Formula & Case & Method & Remark & E$_{up}$ − E$_{down}$ per unit area [J m⁻²] \\
\hline
shorted metal-ferroelectric-metal structure of Pca2_1 Hf$_{0.5}$Zr$_{0.5}$O$_2$(001) with Ti-terminated TiN(111) as top and bottom electrodes & 8 cation planes thick, ordered alloy, rock-salt TiN strained to fit the film, abrupt single-domain model, polarization counted from cubic fluorite, with 1/2 O removed and 1/2 F added for each outermost cation at its top interface & spin-polarized r2SCAN+rVV10 on geometries relaxed without spin & not checked against measurements & -0.19 \\